DFT results

## ScNi6P4 (P-6m2)
r2SCAN results
Drude plasma frequency in the a direction: 3.0 eV
ωp (E ∥ c): 3.8 eV

## Ni-Ir compound NiIr₈ (No. 139)
r2SCAN results
Drude plasma frequency in the a direction: 6.1 eV
ωp (E ∥ c): 6.4 eV

## strontium platinum silicide (SrPtSi₃) (No. 107)
PBEsol with spin–orbit coupling results
Drude plasma frequency in the a direction: 4.7 eV
ωp (E ∥ c): 3.9 eV

## Nb-W-Mo compound Nb₂W₃Mo₂ (No. 166)
r2SCAN results
Drude plasma frequency in the a direction: 6.8 eV
ωp (E ∥ c): 6.3 eV

## Ca3Pd7Zn2 (R-3m)
r2SCAN results
plasma frequency ωp: 3.4 eV
rms Fermi velocity √⟨v_F²⟩: 0.50 ×10⁶ m/s
ω_log: 12 meV
λ-weighted rms phonon frequency √⟨ω²⟩: 15 meV
product λ⟨ω²⟩ of electron-phonon coupling strength and mean-square phonon energy: 39 meV²
phonon energy at 50% of the integrated e-ph coupling strength λ: 12 meV

## platinum germanide (Pt₂Ge) (No. 139)
r2SCAN results
plasma frequency ωp: 7.2 eV
rms Fermi velocity √⟨v_F²⟩: 1.12 ×10⁶ m/s
total density of states at EF (spin up + spin down): 0.26 per eV per atom
electron-phonon coupling strength: 0.27
transport e-ph coupling strength (λtr): 0.29
energy below which phonons contribute 50% of the transport coupling constant λtr: 8.4 meV

## SrPt3Al2 (P6/mmm)
PBEsol with spin–orbit coupling results
plasma frequency ωp: 5.0 eV
rms Fermi velocity √⟨v_F²⟩: 0.82 ×10⁶ m/s
ω_log: 12 meV
λ-weighted rms phonon frequency √⟨ω²⟩: 19 meV
product λ⟨ω²⟩ of electron-phonon coupling strength and mean-square phonon energy: 90 meV²
phonon energy at 50% of the integrated e-ph coupling strength λ: 10 meV

## Sc-Zn-Sn compound ScZnSn (No. 194)
PBEsol with spin–orbit coupling results
plasma frequency ωp: 2.6 eV
rms Fermi velocity √⟨v_F²⟩: 0.51 ×10⁶ m/s
total density of states at EF (spin up + spin down): 0.20 per eV per atom
electron-phonon coupling strength: 0.13
transport e-ph coupling strength (λtr): 0.14
energy below which phonons contribute 50% of the transport coupling constant λtr: 18 meV

## Sc₂SiTe (No. 166)
r2SCAN results
plasma frequency ωp: 2.4 eV
rms Fermi velocity √⟨v_F²⟩: 0.58 ×10⁶ m/s
total density of states at EF (spin up + spin down): 0.15 per eV per atom
electron-phonon coupling strength: 0.11
transport e-ph coupling strength (λtr): 0.11
energy below which phonons contribute 50% of the transport coupling constant λtr: 28 meV

## Y-Co-Ga compound YCoGa₅ (No. 123)
r2SCAN results
plasma frequency ωp: 4.8 eV
rms Fermi velocity √⟨v_F²⟩: 0.75 ×10⁶ m/s
ω_log: 15 meV
λ-weighted rms phonon frequency √⟨ω²⟩: 18 meV
product λ⟨ω²⟩ of electron-phonon coupling strength and mean-square phonon energy: 98 meV²
phonon energy at 50% of the integrated e-ph coupling strength λ: 16 meV

## scandium tin carbide (Sc₃SnC) (No. 221)
r2SCAN results
plasma frequency ωp: 3.0 eV
rms Fermi velocity √⟨v_F²⟩: 0.35 ×10⁶ m/s
total density of states at EF (spin up + spin down): 0.52 per eV per atom
electron-phonon coupling strength: 0.19
transport e-ph coupling strength (λtr): 0.22
energy below which phonons contribute 50% of the transport coupling constant λtr: 27 meV

## scandium platinum aluminum germanide (Sc₃PtAl₃Ge₂) (No. 189)
r2SCAN results
plasma frequency ωp: 3.1 eV
rms Fermi velocity √⟨v_F²⟩: 0.37 ×10⁶ m/s
ω_log: 19 meV
λ-weighted rms phonon frequency √⟨ω²⟩: 23 meV
product λ⟨ω²⟩ of electron-phonon coupling strength and mean-square phonon energy: 320 meV²
phonon energy at 50% of the integrated e-ph coupling strength λ: 20 meV